Formula & Symmetry & Case & experiment & Functional & Computed E$_g$ [eV] \\
\hline
Sn2GeSi & P3m1 & +1.5% biaxial strain in the (11-20) plane, other dimensions held & - & HSE12s & 0.0 \\
cubic BaSi$_2$ & - & +1% biaxial strain in the (111) plane & unstrained BaSi2 (Pnma): band gap = 1.3 eV & HISS & 0.5 \\
SrCa2F6 & P-31m & - & - & evGW0@r2SCAN & 10.9 \\
Ga$_2$ZnTa & P4/mmm, No. 123 & - & - & HSE06 & 0.0 \\
BeHgMgS$_3$ & Imm2, No. 44 & -4.5% biaxial strain in the (001) plane, other dimensions held & - & LDA & 1.7 \\
SnInNi$_2$ & P-6m2, No. 187 & - & - & BLYP & 0.0 \\
Sn4SiGe3 & Pmm2 & - & - & LDA & 0.0 \\
AlSI & C2/m, No. 12 & - & - & HSE06+D3(BJ) & 2.7 \\
CuAl$_2$ & Pmmm, No. 47 & - & CuAl2 (CuAl2 type, I4/mcm): band gap = 0 eV (a metal, no gap) & PBEsol & 0.0 \\
RbAgSe & P63/mmc & on the lattice of RbAgS & - & HSE06 & 1.1 \\
Al$_2$Ga$_2$As$_3$P & Fmm2, No. 42 & - & - & r2SCAN0 & 2.8 \\
Ag$_2$Zn$_4$La & I4/mmm, No. 139 & - & - & HSEsol+SOC & 0.0 \\
Ca$_4$TeSeF$_4$ & Cmmm, No. 65 & +1% biaxial strain in the (001) plane & - & HSE06 & 2.9 \\
Co$_2$IrNb & P4/mmm, No. 123 & +0.8% biaxial strain in the (110) plane & - & HSEsol & 0.0 \\
GaCuMn & P6$_3$/mmc, No. 194 & - & - & HSE06 & 0.0 \\
ordered Ba$_2$Zn$_{0.5}$Cd$_{0.5}$ & P2/m, No. 10 & - & - & HSE06 & 0.0 \\
AuAgTi$_6$ & Pm-3, No. 200 & - & - & PBEsol+DMFT & 0.0 \\
Cd$_3$S$_2$Se & Immm, No. 71 & - & - & HSE06 & 0.7 \\
Ta2WRu2 & I4mm & - & - & optB88-vdW & 0.0 \\
Si$_3$C$_2$ & Cm, No. 8 & -0.8% biaxial strain in the (001) plane & - & HSE06 & 0.0 \\
W$_2$CGe & R3m, No. 160 & - & - & r2SCAN+SOC & 0.0 \\
CsBrCl$_2$ & R-3m, No. 166 & - & - & GW (G0W0@r2SCAN) & 5.3 \\
PS$_2$ & C2, No. 5 & - & - & r2SCAN+D4 & 2.1 \\
Ga$_2$ZnMgBa & F222, No. 22 & - & - & HISS & 0.0 \\